First-principles data

| crystal | case | functional | remark | frequency up to which the spectral thermal conductivity integrates to 50% of κ_lat [THz] | cutoff phonon mean free path for 50% accumulation of κ_lat [nm] |
|---|---|---|---|---|---|
| 3C-SiC | carbon monovacancy (V_C), charge +2, no free-carrier scattering, 1e20 defects/cm³, 300 K, relaxation-time approximation | PBEsol (partly with r²SCAN force constants) + T-matrix and Boltzmann transport | the same calculation in r2SCAN missed its lab check on dopants that give free carriers; the defect's scattering is probably a little low; may not be converged in the phonon mesh; from a small supercell, whose images affect the defect strongly; a lower structure may have been missed; this charge state may not be the stable one | 2.5 | 1400 |